Computed values

At the r²SCAN level, Eu<sub>3</sub>AuO<sub>6</sub> (P-1, triclinic) shows a nearest-neighbour Au–O distance of 1.99 Å and a nearest-neighbour Eu–O distance of 2.25 Å.
According to r²SCAN, BaYPd<sub>4</sub>In<sub>2</sub> (P-6m2, hexagonal) has a cell volume per atom of 22.9 Å³/atom.